According to r2SCAN, an H atom (of a hydroxyl; nearest O at 0.971 and 1.97 Å; its O has Ga at 1.92 Å (which has 5 O), Zn at 2.01 Å (4 O), In at 2.50 Å (5 O)) at interstitial H (charge -1; as a hydroxyl; nearest metals Zn at 2.4 Å, Ga at 2.4 Å, Ga at 2.5 Å, In at 2.7 Å and Zn at 2.7 Å) in melt-quenched amorphous InGaZnO₄ (quench rate 270 K/ps) (remark: such values missed their lab check, which had only other elements; a learned potential made the glass; the structure isn't a minimum in HSE06; it may ionize in a larger cell; metals trap two of the electrons, and in HSE06 such forms are almost never as stable as charge +1) has a nuclear quadrupole coupling constant C_Q of ²H of 0.278 MHz and a η_Q of 0.05. According to r2SCAN, an H atom (of a hydroxyl; nearest O at 0.967 and 2.45 Å; its O has In at 2.21 Å (which has 6 O), In at 2.28 Å (6 O)) at an O vacancy holding two H (charge +2; as one H on metal and a hydroxyl; the missing O was bonded to 2 In and 2 Zn; nearest metals In at 2.0 Å, Zn at 2.1 Å, In at 2.7 Å, Zn at 3.3 Å and Zn at 3.4 Å) in a-InZnO (In:Zn = 2:1) (remark: such values missed their lab check, which had only other elements; a learned potential made the glass) has a nuclear quadrupole coupling constant C_Q of ²H of 0.304 MHz and a η_Q of 0.01. According to r2SCAN, an H atom (neighbours Ga at 1.57 Å (which has 4 O); nearest O at 2.60 and 2.63 Å) at an O vacancy holding one H (charge -1; as H on metal; the missing O was bonded to 3 Ga; nearest metals Ga at 1.7 Å, Ga at 1.9 Å, Ga at 2.2 Å, Ga at 2.7 Å and Ga at 3.2 Å) in a-Ga₂O₃ (remark: such values missed their lab check, which had only other elements; a learned potential made the glass; metals trap two of the electrons, and in HSE06 such forms are almost never as stable as charge +1) has a nuclear quadrupole coupling constant C_Q of ²H of 0.077 MHz and a η_Q of 0.12. At the LAK on r²SCAN geometries level, an H atom (neighbours In at 1.89 Å (which has 5 O), In at 2.04 Å (5 O), In at 2.22 Å (5 O); nearest O at 2.53 and 2.60 Å) at interstitial H (charge -1; as H on metal; nearest metals In at 1.9 Å, In at 2.0 Å, In at 2.2 Å, Zn at 2.9 Å and Ga at 3.2 Å) in amorphous 2:2:1 indium-gallium-zinc oxide (remark: such values missed their lab check, which had only other elements; a learned potential made the glass; usually not the lowest form at this charge) shows a nuclear quadrupole coupling constant C_Q of ²H of 0.032 MHz and a η_Q of 0.80.